When monoclinic CaLa2B10O19 (space group C2, monoclinic) is calculated with r2SCAN shifted to the HSE06 gap, the zero-frequency electronic refractive index is 1.65, the electronic dielectric constant is 2.72, the real refractive index (589 nm) is 1.66, the birefringence Δn at long wavelengths is 0.046, the birefringence (λ = 589 nm) is 0.048 and the Abbe number is 86. When rhombohedral Fr5AgSb2 (space group R-3m, rhombohedral) is calculated with r2SCAN+rVV10, the zz component of the Ag electric-field-gradient tensor in its principal axis system is -20.1 ×10²¹ V/m², the electric field gradient asymmetry η at the silver nucleus is 0.00, the zz component of the Sb electric-field-gradient tensor in its principal axis system is 7.21 ×10²¹ V/m², the electric field gradient asymmetry η at the antimony nucleus is 0.00, the magnitude of C_Q(Sb) is 94.6 MHz and the highest zero-field quadrupole resonance frequency of the Sb nuclei is 28.4 MHz.